three-step CpNiNO/HI/H2 thermal ALD process for Ni on a Ni(111) surface, doses: 10 Pa for 2 s then 100 Pa for 10 s then 100 Pa for 10 s, with 5 s purges
functional: a mean-field microkinetic model on RPBE//rev-vdW-DF2 (worse than guessing on published processes)
remark: this model missed its lab check; the model has no sink for the precursor's carbon, so any that stays limits growth; no growth of Ni; that may be false, as this functional puts deposition too far uphill
net areal density of Ni atoms added per cycle at 100 °C: 0.0055 atoms/nm²

hydrogen-terminated Si(001)-2×1 surface, reaction CH3(g) + H* → CH4(g) (abstraction by a radical) at a surface Si atom, computational cell spanning 2.36 nm^2
functional: r2SCAN+rVV10
change in outward electric dipole moment per cell on forming the activated complex from the unreacted surface: 0.08 e Å
Hirshfeld partial charge of the reacting Si at the TS: 0.06 e
Hirshfeld partial charge of the reacting H at the TS: -0.06 e
Hirshfeld partial charge of the reacting C at the TS: -0.10 e
outward dipole of the supercell after the reaction and removal of any gaseous by-product, minus that of the pre-reaction surface: -0.01 e Å

dried amorphous SiO2, with strained, exposed Si and 1.4 free OH per nm², reaction O-H* + InMe3 → O-InMe2* + CH4 (first ligand exchange), computational cell spanning 1.45 nm^2
functional: transition-state theory on RPBE//r2SCAN+rVV10
remark: r2SCAN+rVV10 missed its lab check on barriers; one patch of a glass that a learned potential made
log10 of the reaction rate per free site (s⁻¹) from the gas phase at 1 Torr and 100 °C: -8.8
log10 of the reaction rate per free site (s⁻¹) from the gas phase at 1 Torr and 200 °C: -6.8
log10 of the reaction rate per free site (s⁻¹) from the gas phase at 1 Torr and 300 °C: -5.6
log10 of the reaction rate per free site (s⁻¹) from the gas phase at 1 Torr and 400 °C: -4.7

zinc-blende GaAs (#216), Zn_Ga–V_As, overall spin moment 1 μB when the defect charge is -1, 0 μB when it is -2
functional: DD-r2SCAN
remark: one charge is never the lowest (negative U); one vibration describes it poorly; such values missed their lab check
Huang–Rhys factor for lattice relaxation after the charge-state change -2 → -1, evaluated in charge state -1: 46
ħω_eff, charge state q = -1, along the -1/-2 configuration coordinate: 9 meV
Huang–Rhys factor for lattice relaxation after the charge-state change -1 → -2, evaluated in charge state -2: 38
ħω_eff, charge state q = -2, along the -1/-2 configuration coordinate: 13 meV
spectral width of the emission at T = 0 K (h⁺ capture, initial q = -2): 0.11 eV

In on As's site near the interface of HfO2 on In-terminated InAs(001), 8.2 Å into the InAs from interface 1, the upper cation-terminated (001) face of InAs against HfO2, at a site bonded to 4 In
functional: HSE06
remark: one site in one model; a metastable level; includes a wider rearrangement of the stack; its depth differs with its charge; this method missed its lab check; includes rebonding
ε_vert(+3→+4) − E_VBM(InAs): -0.57 eV
Franck-Condon shift in the final state of the +3 → +4 charge transition: 0.58 eV
mass-weighted distortion ΔQ (+4/+3): 29.6 amu^½ Å

α-PbO2-structured TiO2 with 1 Ti replaced by La and 1 O replaced by Cl in a cell of 16 formula units, most stable configuration found, fully relaxed cell, P1 symmetry
functional: r2SCAN+rVV10
remark: not checked against measurements; the α-PbO2-type cell is partly reconstructed; the α-PbO2-type cell's phonons weren't tested
shortest lattice parameter: 4.688 angstrom
median of the lattice constants a, b and c: 5.028 angstrom
longest lattice parameter: 5.521 angstrom
formula unit volume Vfu: 32.49 Å^3
Δr_max from ideal atomic positions: 0.98 angstrom

cubic NiSi2 (#225), freestanding 0.62 nm thick membrane with (111) surface orientation, made, conduction along [1-21] at 300 K, slab of 6 atomic layers cleaved to leave Si 0.78 Å above the underlying Ni plane on each face, ordered array of 8 H adatoms per nm² on the upper face
functional: r2SCAN
remark: not checked against measurements; magnetic here, unlike the bulk, perhaps spuriously
bulk-normalized conductivity (CRTA, same τ as bulk): 1.02

Cl replacing Al at the coincidence interface of RuAl(110) with O-terminated α-quartz SiO2(0001), solute on an Al site, 0.6 Å from the interface, 1.26 nm²/solute, 10:6 matched surface cells, rotated 0°, SiO2 strained by 1.1%/-1%
functional: r2SCAN
remark: not checked against measurements; an idealized interface, with no sites tried inside the SiO2; the partner has distorted; may not be fully relaxed; the host has moments that may be an artifact; the interface was relaxed in a higher electronic state
segregation energy relative to a substitutional site in bulk RuAl (negative = favorable segregation): -3.73 eV

Ag (Fm-3m), free-standing 0.71 nm thick (111) film, 3 atomic layers, with 6.9 N atoms/nm² adsorbed in an ordered layer on the top face
functional: PBEsol on rescaled r2SCAN geometries
maximum atomic magnetic moment: 0.00 Bohr magnetons

hexagonal GeO2, Mg_Ge, charge +1, spin 3/2, about C2 symmetry, nucleus: Ge with 4 O at 1.72 to 1.82 Å, 1.82 Å from the atom with the most spin, mean of 2 alike
functional: HSE06
remark: a lower, rearranged state exists; the ground state is unsure
⁷³Ge quadrupolar coupling constant: -48.0 MHz
quadrupolar asymmetry parameter ηQ: 0.30
net unpaired spin inside the atomic Voronoi polyhedron: -0.012 electrons
l = 0 projected spin population in the atom's PAW sphere: -0.005 electrons
integrated p spin density inside the atomic PAW sphere: -0.014 electrons
atomic d spin population ρd (PAW sphere): 0.001 electrons

InAlP2 (P-4m2), vanadium (V, which isn't a vacancy) on Al's site
functional: r2SCAN
Bader charge of the V atom in charge state +1: 1.37 e
Bader charge of the V atom in charge state 0: 1.32 e
Bader charge of the V atom in charge state -1: 1.18 e

monoclinic HfO2 (P21/c), Mg on Hf's site next to Sn on Hf's site, in its lowest form at each charge
functional: HSE06
remark: its two charges lie on unlike sites or axes; not checked against measurements
transition level (2-/0) above Ev: 1.45 eV
linear pressure coefficient of ε(0/-2) − E_VBM: 9 meV/GPa
d(EC − ET)/dp, 0/-2 level: -9 meV/GPa

V_O–N complex near the a-HfO2/a-In3GaZn2O8 interface, 0.5 Å into the a-In3GaZn2O8 from interface 2
functional: r2SCAN
remark: one site in one model; the glass itself may hold the carrier; the defect moves or rebonds away from this site; the same calculation in HSE06 missed its lab check
ε(+5/+1) − E_VBM, a-In3GaZn2O8: 0.55 eV

first intermediate in the aqueous cleavage of the Si-Si bond of SiHF-Si on an edge of a ten-atom cage cut from silicon and capped with H, as on a (100) face (a cluster model of silicon) by water (helped by NH3), 3 further explicit waters, etchant at 1 mol/L, associative path; at this point: adduct
functional: B3LYP-D4/C-PCM
Si-Si bond distance (bond to the leaving group): 2.484 angstrom
Si–O distance to the incoming group: 1.696 angstrom
angle between the newly formed bond and the leaving-group bond: 89 °

a Ga vacancy near the interface of Si3N4 on the polar faces of Al0.25Ga0.75N, 3.9 Å into the Al0.25Ga0.75N from interface 2, the N face, (000-1), of Al0.25Ga0.75N against Si3N4, at a site bonded to 4 N
functional: r2SCAN
remark: one site in one model; one charge is only metastable; the defect moves or rebonds away from this site; the same calculation in HSE06 missed its lab check
trap energy ET − EV for the +2/+1 transition, with respect to the Al0.25Ga0.75N valence band: -0.28 eV

transition state of the gas-phase ligand exchange Ta((CH3)3CN)(N(CH3)2)3 + BH3 → TaH((CH3)3CN)(N(CH3)2)2 + BH2N(CH3)2, spin multiplicity 1, reaction step 2/2
functional: ωB97X-D3(BJ)
B-N bond distance (bond that forms during the reaction): 1.41 angstrom
B–N Mayer BO (bond made in the reaction): 1.30

reactant complex (RC) of the protolysis Ir(NH2)F5(g) + NH3(g) → Ir(NH2)2F4(g) + HF(g), multiplicity = 4
functional: PBE0-D3(BJ)//ωB97X-D3(BJ)
remark: not checked against measurements; strong spin-orbit coupling is left out
relative enthalpy ΔH at 298 K (isolated reactants taken as zero): -34.6 kJ mol⁻¹

decomposition of surface-bound CH3C(CH3)NCHCH to surface-bound CH3C(CH3)N and C2H2 on aluminum-terminated Ni2Al3(10-11)
functional: r2SCAN+rVV10//rev-vdW-DF2
remark: not checked against measurements
energy change of the surface reaction, each species adsorbed on its own: -1.13 eV

bare anatase-phase TiO2 (101) substrate, surface O atom (bonded to 2 Ti, and to Ti of the adsorbate; 0.1 Å above the adsorbate-free surface's top heavy atom) beside the adsorbed product of the step Ti(OiPr)4 → Ti(OiPr)3* + OiPr*, 0.86 nm⁻² coverage
functional: r2SCAN+rVV10
remark: the product may have lower forms
distance from O to its nearest bonded Ti neighbour: 2.03 angstrom
maximum bond distance r_max(O–Ti): 2.06 angstrom
d(O–Ti_ads): 1.84 angstrom

added sulfur atom in amorphous Ta4N5, neglecting quantum-mechanical tunneling, mean for the set of cells
functional: PBEsol + harmonic transition-state theory on rescaled r2SCAN geometries and vibrations
remark: not checked against measurements; a most stable site has a host atom moved to another place, and a lower one may have been missed; a site's energy may be too low, if the glass itself settled; mostly host atoms move at a saddle, so the prefactor is poor; leaves out a cell with no converged saddle; for H in metallic glasses such barriers are mostly above the measured ones; a learned potential made the glass; may be off by several orders of magnitude
decadic logarithm of the 25 °C diffusion constant in m²/s: -73.7
decadic logarithm of the 100 °C diffusion constant in m²/s: -60.2
decadic logarithm of the 400 °C diffusion constant in m²/s: -36.4

trigonal Nb2N (#162), beryllium diffusing by the vacancy mechanism, occupying the Nb lattice site, associated with a missing Nb atom
functional: RPBE on r2SCAN geometries
remark: not checked against measurements; activation energies built on it missed their lab check
activation energy for migration within the (001) plane: 2.46 eV
upper bound on the migration barrier for three-dimensional diffusion: 2.97 eV
highest saddle-point energy for solute jumps, relative to the most stable solute–vacancy pair: 2.46 eV

a single Fe adatom at a close-packed step of Ta(110)
functional: RPBE
remark: the same calculation in r2SCAN+rVV10 missed its lab check on barriers
energy barrier for adatom hops across the upper terrace: 0.442 eV
hopping activation energy along the base of the step: 0.439 eV
energy barrier for an adatom at the upper step edge to hop down to the lower terrace: 1.184 eV
additional step-edge barrier for hopping down, taken as descent saddle energy minus terrace saddle energy: 0.743 eV
step-descent barrier by exchange, from the upper step edge: 0.595 eV
Ehrlich-Schwoebel (ES) barrier, exchange mechanism, as descent saddle minus terrace saddle: 0.154 eV

an adlayer of BH on Ir(100), 1.19 nm² cell
functional: RPBE//rev-vdW-DF2
mean energy of formation per adsorbate from BH3(g) and H2(g) at 14.3 per nm²: -1.88 eV
mean energy of formation per adsorbate from BH3(g) and H2(g) at 15.9 per nm²: -1.78 eV
mean energy of formation per adsorbate from BH3(g) and H2(g) at 21.0 per nm²: -1.41 eV

gas-phase dissociation V(NtBu)I3 → VI3 + NtBu
functional: PBE0-D3(BJ)//ωB97X-D3(BJ)
remark: not checked against measurements; the double hybrid and the other functionals disagree
bond strength (BDE, 0 K): 3.80 eV

wurtzite AlN, Mg_Al–O_N, +1 charge state, S = 1/2, symmetry close to Cs
functional: HSE06
total aluminum spin population: -0.01 electrons
total magnesium spin population: 0.03 electrons
total nitrogen spin population: 0.98 electrons
total oxygen spin population: 0.00 electrons

amorphous Ga-Zn oxide (Ga:Zn = 1:1), O atom (neighbours Ga at 1.83 Å (which has 4 O), Zn at 1.92 Å (4 O), Zn at 2.00 Å (3 O); 3.23 Å from the defect) at an O vacancy (charge 0; the missing O was bonded to 4 Zn; nearest metals Zn at 1.8 Å, Zn at 1.8 Å, Zn at 1.9 Å, Zn at 3.0 Å and Ga at 3.3 Å)
functional: HSE06 on r2SCAN geometries
remark: such values missed their lab check; a learned potential made the glass
¹⁷O quadrupolar coupling constant C_Q: 5.43 MHz
ηQ: 0.43

reaction Al(EtCp)(CH3)2* → Al(CH3)2* + (EtCp)* on Al/Co-terminated CoAl(110)
functional: harmonic transition-state theory on RPBE//rev-vdW-DF2
remark: an adsorbate's ring lies on the surface, and has nearly left its metal; may include the slab's own magnetism; only an estimate, as no saddle converged
log10 of the forward rate constant in s⁻¹ at 200 °C: 13.0
log10 of the forward rate constant in s⁻¹ at 300 °C: 13.1
log10 of the forward rate constant in s⁻¹ at 400 °C: 13.1

CH2CH2I* on PF3-precovered Mo(110), 3.6 PF3 nm⁻², periodic surface cell of 1.12 square nanometres
functional: rev-vdW-DF2
remark: this method missed its lab check on clean surfaces
energy of formation from CH4(g), HI(g) and H2(g): -0.25 eV

amorphous In-Ga oxide (In:Ga = 1:1), O atom (bonded to 2 In and 1 Ga; 3.92 Å from the defect) at an O vacancy (charge +2; the missing O was bonded to 1 In and 2 Ga; nearest metals Ga at 1.9 Å, Ga at 2.1 Å, In at 2.4 Å, In at 3.4 Å and In at 3.6 Å)
functional: HSE06 on r2SCAN geometries
remark: such values missed their lab check; a learned potential made the glass
¹⁷O quadrupolar coupling constant C_Q: 6.01 MHz

reaction Zr(cyclo[CCHCHCHCH])(CH3)2(Cp)* → Zr(CH3)2(Cp)* + cyclo[CCHCHCHCH]* on Si-terminated ZrSi2(021) (axes c < a < b)
functional: rev-vdW-DF2
remark: this method missed its lab check; the path may rise further; only an estimate, as no saddle converged
ETS − EIS, with the adsorbed reactant as initial state: 1.42 eV

amorphous mixed oxide of indium, gallium and zinc in the atomic proportions 1:3:6, Zn atom (bonded to 5 O; to 4 O without the defect; 3.01 Å from the defect) at interstitial H (charge -1; as a hydroxyl; nearest metals Zn at 2.4 Å, Ga at 2.4 Å, Zn at 2.5 Å, Zn at 2.6 Å and Ga at 2.6 Å)
functional: LAK on r2SCAN geometries
remark: such values missed their lab check; a learned potential made the glass; metals trap two of the electrons, and in HSE06 such forms are almost never as stable as charge +1; includes a lasting rearrangement of the glass
⁶⁷Zn NQCC (C_Q): -8.1 MHz

bare Rh(111), band of the antisymmetric Rh-C stretch of C bonded to O and three Rh (mixed with the skeletal bend at C bonded to O and three Rh; skeletal bend at Rh bonded to C and 9 Rh; 2 modes per cell) at the reacting site after the step CoCp(CO)2 → Co(C5H5)(CO)* + CO*, 1.0 nm² cell
functional: PBEsol
remark: not checked against measurements; the product may have lower forms
IIR per cell (E ⊥ surface): 0.0 km/mol